We ran DFT-HSE06 on the point defect Mg_i in majindeite (Mg2Mo3O8) (remark: further charges may be stable) and found that its (+2/+1) thermodynamic transition level above the valence band edge is 2.11 eV and its (+2/+1) thermodynamic transition level below the conduction band edge is 0.87 eV. We ran r2SCAN with HSE06 band edges on N on O's site in Sn3GeO8 (space group Immm) (site 4h at 0 0.2 0.5) and found that its (+3/+2) thermodynamic transition level above the valence band edge is 0.45 eV. We ran r2SCAN with HSE06 band edges on the point defect Mn_Zr in ordered CaZr0.5Ti0.5SiO5 (space group P-1, triclinic) (remark: further charges may be stable) and found that its (+2/+1) thermodynamic transition level above the valence band edge is 0.63 eV, its (+1/0) thermodynamic transition level above the valence band edge is 1.27 eV and its (+1/0) thermodynamic transition level below the conduction band edge is 3.74 eV. When Sb on Te's site in Sn2TeSe6 (space group C2/m) is calculated with DFT-HSE06, the (+1/0) thermodynamic transition level above the valence band edge is 0.16 eV, the (+1/0) thermodynamic transition level below the conduction band edge is 0.43 eV, the (0/-1) thermodynamic transition level above the valence band edge is 0.31 eV and the (0/-1) thermodynamic transition level below the conduction band edge is 0.28 eV. We ran DFT-HSE06 on the point defect Va_Bi in BiSb3Te6 (space group Cm, monoclinic) (remark: further charges may be stable) and found that its (0/-1) thermodynamic transition level above the valence band edge is 0.00 eV, its (0/-1) thermodynamic transition level below the conduction band edge is 0.52 eV, its (-1/-2) thermodynamic transition level above the valence band edge is 0.00 eV, its (-1/-2) thermodynamic transition level below the conduction band edge is 0.52 eV, its (-2/-3) thermodynamic transition level above the valence band edge is 0.00 eV and its (-2/-3) thermodynamic transition level below the conduction band edge is 0.52 eV. We ran DFT-HSE06 on interstitial Sb in ZnSnSb2 (space group I-42d) and found that its (+1/0) thermodynamic transition level above the valence band edge is 0.08 eV, its (+1/0) thermodynamic transition level below the conduction band edge is 0.50 eV, its (0/-1) thermodynamic transition level above the valence band edge is 0.56 eV and its (0/-1) thermodynamic transition level below the conduction band edge is 0.02 eV. We ran DD-RSH-CAM on the point defect Cr_Bi in thallium bismuth disulfide (space group R-3m, rhombohedral) and found that its (0/-1) thermodynamic transition level above the valence band edge is 0.45 eV and its (0/-1) thermodynamic transition level below the conduction band edge is 0.23 eV. We ran DFT-HSE06 on interstitial H in CoPSe (space group Pbca) and found that its (+1/0) thermodynamic transition level above the valence band edge is 1.01 eV and its (+1/0) thermodynamic transition level below the conduction band edge is 0.46 eV. When a vanadium dopant on a lanthanum site in rhombohedral lanthanum oxide fluoride is calculated with r2SCAN with HSE06 band edges, the (+2/+1) thermodynamic transition level above the valence band edge is 2.89 eV, the (+2/+1) thermodynamic transition level below the conduction band edge is 2.96 eV, the (+1/0) thermodynamic transition level above the valence band edge is 3.40 eV and the (+1/0) thermodynamic transition level below the conduction band edge is 2.45 eV. When S on W's site in 3R-WS2 (space group R3m) is calculated with DFT-HSE06, the (0/-1) thermodynamic transition level above the valence band edge is 0.75 eV, the (0/-1) thermodynamic transition level below the conduction band edge is 0.85 eV, the (-1/-2) thermodynamic transition level above the valence band edge is 1.35 eV and the (-1/-2) thermodynamic transition level below the conduction band edge is 0.26 eV. When W on Ta's site in Bi3TaO7 (space group P-1) (site 1b at 0 0 0.5) is calculated with r2SCAN with HSE06 band edges (remark: further charges may be stable), the (+1/0) thermodynamic transition level above the valence band edge is 2.87 eV and the (+1/0) thermodynamic transition level below the conduction band edge is 0.86 eV. We ran DFT-HSE06 on interstitial H in Cu2InGaTe2Se2 (space group C2) and found that its (+1/-1) thermodynamic transition level above the valence band edge is 0.67 eV and its (+1/-1) thermodynamic transition level below the conduction band edge is 0.31 eV. When the point defect Ge_As in Sr3SnAs4 (space group Pnma, orthorhombic) (8d site (0.13, 0.53, 0.96)) is calculated with DFT-HSE06, the (+1/0) thermodynamic transition level above the valence band edge is 0.05 eV, the (+1/0) thermodynamic transition level below the conduction band edge is 1.10 eV, the (0/-1) thermodynamic transition level above the valence band edge is 0.28 eV and the (0/-1) thermodynamic transition level below the conduction band edge is 0.87 eV. When the point defect Va_O in Ca4Si2O7F2 (space group P21/c, monoclinic) (crystallographic site 4e, x/a = 0.3, y/b = 0.54, z/c = 0.84) is calculated with DFT-HSE06, the (+2/0) thermodynamic transition level above the valence band edge is 4.03 eV and the (+2/0) thermodynamic transition level below the conduction band edge is 2.42 eV. When the point defect Zn_i in α-BaZn2As2 is calculated with DFT-HSE06 (remark: further charges may be stable), the (+2/+1) thermodynamic transition level above the valence band edge is 0.52 eV and the (+2/+1) thermodynamic transition level below the conduction band edge is 0.25 eV. When V on Li's site in LiInMo3O8 (space group P3m1) is calculated with DD-RSH-CAM (remark: further charges may be stable), the (+3/+2) thermodynamic transition level above the valence band edge is 0.22 eV, the (+3/+2) thermodynamic transition level below the conduction band edge is 2.92 eV, the (+2/+1) thermodynamic transition level below the conduction band edge is 1.35 eV and the (+1/0) thermodynamic transition level below the conduction band edge is 0.58 eV. When a vanadium-on-zinc antisite in zinc metavanadate (space group Pbcn, orthorhombic) is calculated with DD-RSH-CAM, the (+2/+1) thermodynamic transition level above the valence band edge is 2.20 eV, the (+2/+1) thermodynamic transition level below the conduction band edge is 2.00 eV, the (+1/-3) thermodynamic transition level above the valence band edge is 2.60 eV and the (+1/-3) thermodynamic transition level below the conduction band edge is 1.60 eV. We ran DD-RSH-CAM on the point defect Te_Sb in Sr2Sb2O2Se3 (space group C2/m, monoclinic) (remark: By its imaginary polar vibration the perfect crystal would distort at 0 K, and these numbers are for the undistorted form) and found that its (+1/-1) thermodynamic transition level above the valence band edge is 0.39 eV and its (+1/-1) thermodynamic transition level below the conduction band edge is 0.84 eV. When the point defect Va_Sb in NbRuSb half-Heusler is calculated with DFT-HSE06 (remark: further charges may be stable), the (+1/0) thermodynamic transition level above the valence band edge is 0.62 eV, the (+1/0) thermodynamic transition level below the conduction band edge is 0.40 eV, the (0/-1) thermodynamic transition level above the valence band edge is 0.74 eV and the (0/-1) thermodynamic transition level below the conduction band edge is 0.28 eV. We ran DD-RSH-CAM on the point defect H_i in NdCuS2 (space group P21/c, monoclinic) (remark: 4f levels left out) and found that its (+1/-1) thermodynamic transition level above the valence band edge is 1.41 eV and its (+1/-1) thermodynamic transition level below the conduction band edge is 0.92 eV. We ran r2SCAN with HSE06 band edges on interstitial B in CuBS2 (space group I-42d) (remark: further charges may be stable) and found that its (+1/-1) thermodynamic transition level above the valence band edge is 1.67 eV and its (+1/-1) thermodynamic transition level below the conduction band edge is 1.09 eV. We ran DFT-HSE06 on the point defect Cr_Si in zinc-blende Ge0.5Si0.5 (remark: further charges may be stable) and found that its (0/-1) thermodynamic transition level above the valence band edge is 0.58 eV and its (0/-1) thermodynamic transition level below the conduction band edge is 0.51 eV. We ran DFT-HSE06 on the point defect N_Ge in lonsdaleite germanium (remark: further charges may be stable) and found that its (0/-1) thermodynamic transition level above the valence band edge is 0.19 eV and its (0/-1) thermodynamic transition level below the conduction band edge is 0.20 eV. We ran r2SCAN with HSE06 band edges on O vacancy in AgZnPO4 (space group P21/c) (site 4e at 0.35 0.67 0.12) (remark: further charges may be stable) and found that its (+2/0) thermodynamic transition level above the valence band edge is 1.39 eV and its (+2/0) thermodynamic transition level below the conduction band edge is 2.20 eV. When the point defect Va_Zn in MgZn2O3 (space group Imm2, orthorhombic) is calculated with DFT-HSE06 (remark: further charges may be stable), the (+2/0) thermodynamic transition level above the valence band edge is 0.59 eV and the (+2/0) thermodynamic transition level below the conduction band edge is 2.61 eV. When the point defect Cu_Te in Cu10Te4S13 (space group Cm, monoclinic) (2a position with (x, y, z) = (0.21, 0, 0.53)) is calculated with DFT-HSE06 (remark: further charges may be stable), the (-1/-2) thermodynamic transition level above the valence band edge is 1.06 eV and the (-1/-2) thermodynamic transition level below the conduction band edge is 0.19 eV. We ran PBE0 on Sr_Zr–N_O in baddeleyite (zirconium(IV) oxide) and found that its (+3/+2) thermodynamic transition level above the valence band edge is 1.64 eV and its (-1/-3) thermodynamic transition level above the valence band edge is 3.00 eV. We ran r2SCAN+rVV10 with HSE06 band edges on the point defect H_i in Ba4O3 (space group P-43m, cubic) and found that its (+1/0) thermodynamic transition level above the valence band edge is 0.27 eV, its (+1/0) thermodynamic transition level below the conduction band edge is 0.18 eV, its (0/-1) thermodynamic transition level above the valence band edge is 0.27 eV and its (0/-1) thermodynamic transition level below the conduction band edge is 0.18 eV. We ran DFT-HSE06 on C_O–Al_Si in α-quartz silicon(IV) oxide (space group P3221, trigonal) (remark: Al_Si–C_O(-3) is lower with its parts further apart; Al_Si–C_O(-3) may not be converged) and found that its (-2/-3) thermodynamic transition level above the valence band edge is 6.47 eV and its (-2/-3) thermodynamic transition level below the conduction band edge is 1.34 eV. We ran DD-RSH-CAM on interstitial vanadium in tetragonal scheelite bismuth vanadium tetraoxide (space group I41/a, tetragonal) and found that its (+2/0) thermodynamic transition level above the valence band edge is 2.10 eV, its (+2/0) thermodynamic transition level below the conduction band edge is 1.80 eV and its (0/-1) thermodynamic transition level below the conduction band edge is 0.74 eV. We ran r2SCAN with HSE06 band edges on the point defect Mn_Pt in BaLa2PtO5 (space group P4/mbm, tetragonal) and found that its (+1/0) thermodynamic transition level above the valence band edge is 1.77 eV and its (+1/0) thermodynamic transition level below the conduction band edge is 1.90 eV. When Gd on Sr's site in rock-salt SrO (space group Fm-3m) is calculated with r2SCAN with HSE06 band edges (remark: further charges may be stable; 4f levels left out), the (+1/0) thermodynamic transition level above the valence band edge is 4.77 eV and the (+1/0) thermodynamic transition level below the conduction band edge is 0.02 eV.